- PbSn2S2Se (space group Cmc21), (110) surface, 5.7 Å film: r²SCAN calculated band gap 1.95 eV
- Zn3HgSSe3 (space group #6): HSE06 calculated band gap 1.63 eV
- BaAg5Zn2 (space group #71), (010) face, 11.4 Å film: mBEEF calculated band gap 0.00 eV
- SnO (space group #29): r2SCANh calculated band gap 2.40 eV; vs experimental value: SnO (P4/nmm): band gap = 0.7 eV (indirect, optical absorption)
- TiNiAs (space group #62), (100) face, 12.3 Å film: r²SCAN calculated band gap 0.00 eV
- LaBiO3 (space group #62), (100) face, 12.9 Å film: PBEsol calculated band gap 2.41 eV
- Ca3YHf2As6 (space group #12), (010) face, 5.9 Å film: PBEsol calculated band gap 0.00 eV
- Zr2N2O (space group #139), (100) face, 12.0 Å film: HISS calculated band gap 3.70 eV
- GaAl3P2As2 (space group #38): LDA calculated band gap 1.13 eV
- RbCa2Cl5 (space group Immm): HSE06 calculated band gap 6.15 eV
- W2RuPt (space group #139), (100) face, 5.8 Å film: r2SCAN+SOC calculated band gap 0.00 eV
- Cr3MoB4 (space group #8): r²SCAN calculated band gap 0.00 eV
- LiNbIrAl (space group #216): vdW-DF-C09 (remark: doubtful: the gap is so narrow that the bands may be crossed or inverted) calculated band gap 0.02 eV
- La3Ir (space group #62): HSEsol+SOC calculated band gap 0.00 eV
- InGaSe3 (space group #12), nanosheet, 1 layer: HSE06+D3(BJ) calculated band gap 2.15 eV
- AgHg2AlSe4 (space group #121), (100) face, 12.0 Å film: HSE06 calculated band gap 1.80 eV
- LaIrAuAl5 (space group #44), (010) face, 11.0 Å film: PBEsol calculated band gap 0.00 eV
- CaIn2Ir4Ge4, (001)-oriented film, about 13 Å thick (on the ordered crystal's own axes): LDA calculated band gap 0.00 eV
- Sr2PtCd3Ga4 (space group #115): r2SCAN+SOC calculated band gap 0.00 eV
- Mg2Pd3Sb, (11-20)-oriented film, about 9 Å thick (on the ordered crystal's own axes), with Li for the outermost Mg: HSE06 calculated band gap 0.00 eV
- Sc2InS (space group #160), (11-20) face, 3.5 Å film: HSE06 calculated band gap 0.00 eV
- Tl2PtCl5Br (space group #107), (100) face, 6.9 Å film: HSE06 calculated band gap 2.96 eV
- V3Ru5 (space group Pbam): HSE06 calculated band gap 0.00 eV
- Ba4CaF10 (space group I4/m), (100) surface, 9.5 Å film: HISS+SOC calculated band gap 6.33 eV
- BaCa3Pd, (10-10)-oriented film, about 14 Å thick (on the ordered crystal's own axes), with Eu for the outermost Ba: HSE06 calculated band gap 0.00 eV
- Y3RuAl3Sn2 (space group #189), (10-10) face, 18.6 Å film: HSE03 calculated band gap 0.00 eV
- Sc2RuNi (space group #123): LDA calculated band gap 0.00 eV
- HfNb2B4 (space group #71): PBEsol calculated band gap 0.00 eV
- Cu2Al (space group #164), (11-20) face, 8.2 Å film: HSE06 calculated band gap 0.00 eV
- Mg4ZrAg5 (space group #123), (110) face, 9.0 Å film: LDA calculated band gap 0.00 eV
- Sr2GeO4 (space group #139): r²SCAN calculated band gap 3.44 eV
- FeRhS4 (space group P21/c), (010) surface, 8.2 Å film: HSE06 calculated band gap 0.00 eV